DFT-HSE06 predicts that the Au_Zn defect in zinc-blende ZnS [F-43m] has a d_min(Au–S), q = +1 of 2.37 Å, a gold displacement from the lattice site in the +1 charge state of 0.24 Å, a d_min(Au–S), q = 0 of 2.43 Å, a gold displacement from the lattice site in the 0 charge state of 0.08 Å, a d_min(Au–S), q = -1 of 2.37 Å and a gold displacement from the lattice site in the -1 charge state of 0.40 Å.